{"compound": "PdAuSn3Bi3", "space_group": "R3m", "method": "DFT (r2SCAN)", "shear modulus G [GPa]": 15, "Young's modulus [GPa]": 40}
{"compound": "FeLu2Li2O5", "space_group": "P2_1/m, monoclinic", "method": "DFT (r2SCAN)", "atomic volume [Å³ per atom]": 11.1}
{"compound": "TiBO3", "space_group": "C2/c, monoclinic", "method": "r2SCANh", "ΔH_f [eV/atom]": -2.94}
{"compound": "AuCuRb2Cl6", "space_group": "I4/mmm, tetragonal", "method": "r2SCAN+D3", "net spin moment [μ_B/atom]": 0.00}
{"compound": "RbCdSb", "space_group": "P63/mmc", "method": "HSEsol", "ΔH_f [eV/atom]": -0.45}
{"compound": "Fe2Ba2O3S2", "space_group": "R-3c, rhombohedral", "method": "DFT (r2SCAN)", "crystallographic density D_x [g/cm³]": 4.01, "signed distance to the hull of all other phases (positive above) [meV/atom]": -23, "atomisation energy per atom [eV/atom]": 5.14}
{"compound": "BPO4", "space_group": "Cc, monoclinic", "measured": "BPO4 (I-4): density 2.81 g/cm³", "method": "DFT (r2SCAN)", "crystallographic density D_x [g/cm³]": 2.72, "signed distance to the hull of all other phases (positive above) [meV/atom]": 11, "atomisation energy per atom [eV/atom]": 5.96}
{"compound": "Fe5Ca2O10", "space_group": "C2/m, monoclinic", "method": "r2SCAN+U+rVV10", "calculated direct gap E_g^dir [eV]": 0.96}
{"compound": "ThMn7O12", "space_group": "P1, triclinic", "method": "DFT (r2SCAN)", "atomic volume [Å³ per atom]": 10.8}
{"compound": "MnCaLi2F6", "space_group": "R3, rhombohedral", "method": "DFT (PBE)", "atomic volume [Å³ per atom]": 13.0}
{"compound": "CrMnLi2S4", "space_group": "Pc, monoclinic", "method": "DFT (PBE)", "ΔH_f [eV/atom]": -0.83}
{"compound": "PdCsBr3", "space_group": "Pm-3m, cubic", "method": "DFT (r2SCAN)", "bulk elastic modulus [GPa]": 40}
{"compound": "CmBO3", "space_group": "Cmc21", "method": "DFT (r2SCAN)", "ΔH_f [eV/atom]": -3.09}
{"compound": "Rh2MnV", "space_group": "Fm-3m, cubic", "method": "DFT (r2SCAN)", "atomic volume [Å³ per atom]": 13.9}
{"compound": "HfGa2S4", "space_group": "P-3m1, trigonal", "method": "hybrid DFT (HSE06)", "calculated band gap E_g [eV]": 1.26}
{"compound": "CoCuSe2Br4", "space_group": "Fdd2, orthorhombic", "method": "r2SCAN+rVV10", "ΔH_f [eV/atom]": -0.32}
{"compound": "MgF2", "space_group": "Fd-3m, cubic", "measured": "MgF2 (P42/mnm): cohesive energy 4.91 eV per atom (heats of formation); MgF2 (sellaite, P42/mnm): density 3.15 g/cm³ (given as specific gravity)", "method": "DFT (r2SCAN)", "crystallographic density D_x [g/cm³]": 1.30, "atomisation energy per atom [eV/atom]": 4.75}
{"compound": "CoFeO4H2", "space_group": "Pm, monoclinic", "method": "r2SCAN+rVV10", "atomic volume [Å³ per atom]": 8.4}
{"compound": "ZnBiCs4Cl3", "space_group": "P3m1, trigonal", "method": "r2SCAN+rVV10", "atomic volume [Å³ per atom]": 40.0}
{"compound": "CsFrSe2", "space_group": "P-62m, hexagonal", "method": "DFT (r2SCAN)", "net spin moment [μ_B/atom]": 0.00}
{"compound": "Eu2SiS4", "space_group": "Fddd, orthorhombic", "method": "DFT (PBE)", "net spin moment [μ_B/atom]": 2.00}
{"compound": "Zn2KSb2", "space_group": "P-3m1, trigonal", "method": "DFT (r2SCAN)", "atomic volume [Å³ per atom]": 28.4}
{"compound": "CoFe3MgSc", "space_group": "R3m, rhombohedral", "method": "DFT (r2SCAN)", "net spin moment [μ_B/atom]": 1.31}
{"compound": "PdCuCsF5", "space_group": "Imma, orthorhombic", "method": "DFT (r2SCAN)", "atomic volume [Å³ per atom]": 16.6}
{"compound": "zinc blende BP", "method": "hybrid DFT (HSE06)", "net spin moment [μ_B/atom]": 0.00}
{"compound": "SnLiN", "space_group": "P6_3mc, hexagonal", "method": "hybrid DFT (HSE06)", "calculated direct gap E_g^dir [eV]": 2.03}
{"compound": "Np2Se5", "space_group": "P4_2/nmc, tetragonal", "method": "r2SCAN+rVV10", "highest magnetic moment on any atom [μ_B]": 3.45, "magnitude of the spin polarization at the Fermi level [%]": 84}
{"compound": "SnAgF8", "space_group": "C2/m, monoclinic", "method": "DFT (r2SCAN)", "crystallographic density D_x [g/cm³]": 4.59, "atomisation energy per atom [eV/atom]": 3.04}
{"compound": "SnPbS2", "space_group": "P2_1/m, monoclinic", "method": "r2SCAN+rVV10", "ΔH_f [eV/atom]": -0.59}
{"compound": "InAg2Pd2Ba", "space_group": "Cmmm, orthorhombic", "method": "DFT (r2SCAN)", "crystallographic density D_x [g/cm³]": 8.51, "atomisation energy per atom [eV/atom]": 3.50, "density of states at the Fermi level [per eV per atom]": 0.44}
{"compound": "InClF2", "space_group": "P4_2/mnm, tetragonal", "method": "r2SCAN+rVV10", "crystallographic density D_x [g/cm³]": 4.53, "signed distance to the hull of all other phases (positive above) [meV/atom]": 5, "atomisation energy per atom [eV/atom]": 3.80}
{"compound": "CuLuSb2", "space_group": "P4/nmm, tetragonal", "method": "DFT (r2SCAN)", "shear modulus G [GPa]": 22, "Young's modulus [GPa]": 59}